Calculated properties

crystal  space group  case  theory  remark  result
HfV2P  Cmcm  neutral B interstitial, 24-atom cell  r2SCAN  -  density of states within about 0.4 eV of the Fermi level 0.498 states/eV per atom
monoclinic InGa4P4As  Cm  Zn dopant on a Ga site (ZnGa) (site 3 of 4), sublattice concentration 1/12  PBEsol  -  substitution energy 0.8 eV
indium(I) selenide (In2Se)  -  slab model of the (001) surface, thickness ≈ 9 Å  HSE12s  -  work function 3.9 eV
hexagonal LiBa2CuP2  P-6m2  (11-20) slab, 6.4 Å thick  r2SCAN  -  calculated band gap 0.7 eV
Co4PtNi  P6/mmm  (11-20) surface, 6.0 Å film  r2SCAN  -  work function 4.9 eV
monoclinic ZrBrCl  P21/m  2D form, 2-layer slab  rVV10  -  calculated band gap 0.4 eV
tetragonal Sc2NiIn8  P4/mmm  neutral B interstitial (B_i), cell size N_atoms = 33  HSE06  -  density of states within about 0.4 eV of the Fermi level 0.326 states/eV per atom
hexagonal La4MnOSe6  P63mc  -  r2SCAN  -  largest spin moment on one atom 4.390 μB
monoclinic PdZn3  C2/m  neutral N interstitial (N_i), 32-atom supercell, Pd-rich conditions  PBEsol  doubtful  formation energy 1.8 eV
AuAg2In2  Fmm2  -  HSE06  -  density of states within about 0.4 eV of the Fermi level 0.263 states/eV per atom
CaPtAl  -  slab model of the (10-10) surface, about 12 Å thick, orientation given in the ordered crystal's axes, with magnesium in place of the outermost calcium  PBEsol  -  work function 3.8 eV
rhombohedral Ti4Mo3  R-3m  (0001) slab, 12.8 Å thick  r2SCAN+SOC  doubtful: it includes the strain energy of another functional's geometry  surface energy 2.8 J/m²
hexagonal HfPdIn  P-62m  (10-10) slab, 19.7 Å thick  r2SCAN  -  surface energy 1.8 J/m²
rhombohedral Co3Pd2Ni3  R3m  (11-20) slab, 6.4 Å thick  N12  -  work function 4.2 eV
tetragonal Rb3PtH5  P4/mbm  neutral H vacancy (VH) (6-fold site), relative to the pure elements, supercell of 36 atoms  r2SCAN+D3(BJ)-ATM  doubtful: it includes the strain energy of another functional's geometry  formation energy 1.1 eV
rhombohedral CdAl2SnO6  R3  Na dopant on a Cd site (NaCd), sublattice concentration 1/7  LDA  doubtful  net spin moment of the cell 0.000 μB; largest spin moment on one atom 0.000 μB
monoclinic strontium dialuminate (SrAl4O7)  C2/c  -  HSE06  -  formation energy -3.2 eV per atom
tetragonal SrCrNiP2  I-4m2  Ti dopant on a Cr site (TiCr), sublattice concentration 1/5  PBEsol  -  density of states within about 0.4 eV of the Fermi level 0.569 states/eV per atom; spin polarisation near the Fermi level -9.24 %; net spin moment of the cell 4.401 μB; largest spin moment on one atom 1.003 μB
Na2CdSnCl6  R3  neutral Cd-on-Na antisite (site 2 of 2), 30-atom cell  r2SCAN  -  net spin moment of the cell 1 μB; largest spin moment on one atom 0.418 μB
orthorhombic Fe5Ir7  Cmmm  -  r2SCAN  not the ground state  longitudinal speed of sound in a polycrystal 4.384 km/s; transverse speed of sound in a polycrystal 1.758 km/s; elastic Debye temperature 249.2 K
monoclinic Zn2SSe  Pm  Sb dopant on a S site (SbS) (site 1 of 3), sublattice concentration 1/6  PBE0  -  calculated gap between filled and empty levels 0.000 eV
trigonal Zr7TiO4  P3m1  -  PBEsol  -  volume 15 Å³ per atom
triclinic Al3Ga2NP4  P1  -  PBEsol  -  energy of mixing from Al5NP4 and Ga5NP4 in the I-4 structure -20.15 meV/atom
tetragonal Mg2ZnCdTe4  I-4  -  PBEsol  -  volume 32 Å³ per atom
Ta2Si  I4/mcm  Ni substituting for Ta, 1 in 16  r2SCAN  -  substitution energy 1.4 eV
Sb4SeTe5  -  neutral Te vacancy (VTe) (site 2 of 3) in a sheet, relative to the pure elements, supercell of 20 atoms  PET-OMAD-S (machine-learned potential)  -  formation energy 1.1 eV
monoclinic MgCdSSe  Pm  (010) slab, 6.2 Å thick  HSE12  -  ionization energy 6.7 eV
trigonal CrHfAs2  P-3m1  Ta dopant on a Hf site (TaHf), sublattice concentration 1/8  PBEsol+DMFT  -  largest lasting moment of a d shell in the paramagnet 3.269 μB; largest instantaneous moment of a d shell 3.524 μB
rhombohedral LaRhSn2  R-3m  Co dopant on a Rh site (CoRh), sublattice concentration 1/8  PBEsol  -  substitution energy 1.1 eV
hexagonal KCuTe  P-6m2  neutral Cu vacancy (VCu), cell size N_atoms = 24  r2SCAN  -  mean outward shift of the defect site's first shell of neighbours -0.009 Å; largest shift of a host atom 0.097 Å
Rh3Zn  R-3m  Au substituting for Zn (site 2 of 2), 1 in 9  r2SCAN+SOC  doubtful: it includes the strain energy of another functional's geometry  substitution energy 1.3 eV
monoclinic LaBiO2Se  P21/m  (110) slab, 10.3 Å thick  TASK  -  electron affinity 2.1 eV